DFT (r2SCAN) predicts that tetragonal La4NbN5 (#79) has an electronic DOS at the Fermi energy of 0.33 per eV per atom.
DFT (r2SCAN) gives orthorhombic VRuRh4 (#65) an elastic constant C44 of 186 GPa, an elastic constant C55 of 222 GPa and an elastic constant C66 of 189 GPa.
DFT (r2SCAN) predicts that tetragonal ScTa4C4 (#87) has an elastic constant C16 of 34.5 GPa.
r2SCAN+rVV10 predicts that monoclinic YAgCl4 (#10) has a nearest-neighbour bond length d(Y–Cl) of 2.61 Å and a nearest-neighbour bond length d(Ag–Cl) of 2.70 Å.
DFT (r2SCAN) predicts that orthorhombic YCoGa4 (#63) has a real permittivity ε′ at 633 nm of 1.8 and an imaginary dielectric function ε2(633 nm) of 25.
DFT (r2SCAN) gives Ce2Zn6Ge3 (P-62m) a shortest Zn–Zn distance of 2.49 Å, a nearest-neighbour bond length d(Zn–Ge) of 2.52 Å and a nearest-neighbour bond length d(Ce–Ge) of 3.14 Å.
DFT (r2SCAN) gives Y6Zn5Ge (Cmmm) a rigidity modulus of 39.1 GPa, an E of 98.5 GPa, a ν of 0.26, a ρ of 5.73 g/cc, a bulk modulus (K) of 68.1 GPa and a universal anisotropy factor AU of 0.35.
r2SCAN+rVV10 predicts that triclinic C11H17CdCl2N3 (#2) has a convex hull distance ΔE_hull of 161 meV/atom, a cohesive energy of 4.40 eV per atom and a ρ of 1.84 g/cc.